compound	case	method	remark	¹⁷O quadrupolar coupling constant C_Q [MHz]	EFG asymmetry parameter η
amorphous InGaZnO4	O atom (bonded to 1 In, 1 Ga and 2 Zn; to 2 In and 2 Zn without the defect; 1.90 Å from the defect) at an O vacancy (charge 0; the missing O was bonded to 2 In, 1 Ga and 1 Zn; nearest metals In at 1.9 Å, Zn at 2.0 Å, Ga at 2.0 Å, In at 2.1 Å and Zn at 3.3 Å)	r²SCAN	such values missed their lab check; a learned potential made the glass	2.97	0.57